Computed values

| compound | symmetry | system | theory | result |
|---|---|---|---|---|
| SnTaTiHf | P4mm, #99 | - | DFT-LDA | DOS near E$_{F}$ (about ±0.2 eV) 0.698 states/eV per atom; mean carrier speed at the Fermi energy 3.608 10⁵ m/s |
| GaCuMg$_{4}$ | I422, #97 | - | GGA-PBEsol | DOS near E$_{F}$ (about ±0.2 eV) 0.383 states/eV per atom |
| W$_{5}$Ta | Cmmm, #65 | -2.4% [001] uniaxial strain | AM05 | DOS near E$_{F}$ (about ±0.2 eV) 0.362 states/eV per atom |
| ZnCa$_{2}$NSb | P4/mmm, #123 | - | HSE12 | DOS near E$_{F}$ (about ±0.2 eV) 0.046 states/eV per atom; Hill shear modulus 52.27 GPa; Hill Young's modulus E$_{H}$ 125.9 GPa; single-crystal elastic constant C11 131.0 GPa; single-crystal elastic constant C12 19.27 GPa; single-crystal elastic constant C13 50.67 GPa |
| RhMoZrHf | P4mm, #99 | - | vdW-DF2 | DOS near E$_{F}$ (about ±0.2 eV) 0.864 states/eV per atom; mean carrier speed at the Fermi energy 3.235 10⁵ m/s |
| SnCdSe$_{2}$ | P4/mmm, #123 | - | SCAN | DOS near E$_{F}$ (about ±0.2 eV) 0.172 states/eV per atom |
| AlYSi | Cmcm, #63 | - | r2SCAN meta-GGA | DOS near E$_{F}$ (about ±0.2 eV) 0.257 states/eV per atom; free-carrier plasma energy averaged over all directions 3.411 eV; orientationally averaged ρλ figure of merit 28.20 10⁻¹⁶ Ω m² |
| Sc$_{2}$PN | R$\bar{3}$m, #166 | - | GGA-PBEsol | DOS near E$_{F}$ (about ±0.2 eV) 0.204 states/eV per atom; mean carrier speed at the Fermi energy 5.967 10⁵ m/s; free-carrier plasma energy averaged over all directions 3.693 eV; ab-plane unscreened plasma frequency 4.100 eV; unscreened plasma frequency along c 2.700 eV; orientationally averaged ρλ figure of merit 23.04 10⁻¹⁶ Ω m² |
| CSi$_{3}$ | R$\bar{3}$m, #166 | - | GGA-PBEsol | DOS near E$_{F}$ (about ±0.2 eV) 0.243 states/eV per atom |
| VSn | I4/mmm | - | r2SCAN meta-GGA | DOS near E$_{F}$ (about ±0.2 eV) 0.725 states/eV per atom; mean carrier speed at the Fermi energy 3.160 10⁵ m/s; free-carrier plasma energy averaged over all directions 3.436 eV; ab-plane unscreened plasma frequency 4.062 eV; unscreened plasma frequency along c 1.553 eV; orientationally averaged ρλ figure of merit 15.09 10⁻¹⁶ Ω m² |
| AlZn$_{2}$ | Fm$\bar{3}$m, #225 | - | HISS | DOS near E$_{F}$ (about ±0.2 eV) 0.282 states/eV per atom; mean carrier speed at the Fermi energy 14.09 10⁵ m/s |
| Pd$_{3}$Se$_{2}$ | R32, #155 | at p = 7.5 GPa | HSEsol | DOS near E$_{F}$ (about ±0.2 eV) 0.262 states/eV per atom |
| hafnium diphosphide (HfP$_{2}$) | P4/nmm, #129 | - | GGA-PBEsol | DOS near E$_{F}$ (about ±0.2 eV) 0.315 states/eV per atom |
| Hf4AuGaN2 | P-6m2 | - | GGA-PBEsol | DOS near E$_{F}$ (about ±0.2 eV) 0.368 states/eV per atom; Hill shear modulus 96.61 GPa; Hill Young's modulus E$_{H}$ 245.7 GPa; single-crystal elastic constant C11 297.3 GPa; single-crystal elastic constant C12 98.79 GPa; single-crystal elastic constant C13 129.7 GPa |
| IrTlTe$_{2}$ | P$\bar{3}$m1, #164 | - | LDA+SOC | DOS near E$_{F}$ (about ±0.2 eV) 0.326 states/eV per atom; mean carrier speed at the Fermi energy 4.796 10⁵ m/s |
| CaCuSiGe2 | I4mm | - | r2SCAN meta-GGA | DOS near E$_{F}$ (about ±0.2 eV) 0.192 states/eV per atom; free-carrier plasma energy averaged over all directions 5.545 eV; ab-plane unscreened plasma frequency 6.564 eV; unscreened plasma frequency along c 2.468 eV; orientationally averaged ρλ figure of merit 19.65 10⁻¹⁶ Ω m²; bulk resistivity × MFP, basal plane 14.67 10⁻¹⁶ Ω m² |
| InNiRuSc | F$\bar{4}$3m, #216 | - | optPBE-vdW | DOS near E$_{F}$ (about ±0.2 eV) 0.386 states/eV per atom; mean carrier speed at the Fermi energy 3.590 10⁵ m/s; Hill shear modulus 54.53 GPa; Hill Young's modulus E$_{H}$ 144.3 GPa; single-crystal elastic constant C11 185.5 GPa; single-crystal elastic constant C12 111.2 GPa |
| Pt$_{3}$Cu$_{2}$ | P$\bar{3}$m1, #164 | - | HSE03 | DOS near E$_{F}$ (about ±0.2 eV) 0.734 states/eV per atom |
| WTaSe$_{3}$S | Pm, #6 | - | HSE06+D3(BJ) | DOS near E$_{F}$ (about ±0.2 eV) 0.329 states/eV per atom; Hill shear modulus 52.10 GPa; Hill Young's modulus E$_{H}$ 124.7 GPa; Poisson's ratio from the Hill-averaged bulk and shear moduli 0.197 |
| Al$_{5}$NbTi$_{2}$ | I4/mmm, #139 | - | HSE06 hybrid DFT | DOS near E$_{F}$ (about ±0.2 eV) 0.390 states/eV per atom |
| V2MoCr | F-43m, cubic | biaxially strained by +3% in the (001) plane, cell otherwise fixed | HSE12s | DOS near E$_{F}$ (about ±0.2 eV) 0.846 states/eV per atom; mean carrier speed at the Fermi energy 4.992 10⁵ m/s; elastic strain energy 36.92 meV per atom; mean biaxial stress (tension positive) 14.38 GPa |
| AlNiGe | F$\bar{4}$3m, #216 | +1.6% [110] uniaxial strain | GGA-PBEsol | DOS near E$_{F}$ (about ±0.2 eV) 0.344 states/eV per atom; mean carrier speed at the Fermi energy 8.787 10⁵ m/s; elastic strain energy 1.860 meV per atom; uniaxial normal stress (compression negative) 2.511 GPa |
| AlCuIr$_{2}$ | Fm$\bar{3}$m, #225 | - | PBEsol+SOC | DOS near E$_{F}$ (about ±0.2 eV) 0.984 states/eV per atom |
| Co$_{2}$Ti$_{2}$Dy | I4/mmm, #139 | -0.75% [100] uniaxial strain | BEEF-vdW | DOS near E$_{F}$ (about ±0.2 eV) 2.239 states/eV per atom; spin polarisation near the Fermi level -59.60 %; maximum local spin moment 4.587 μ_B |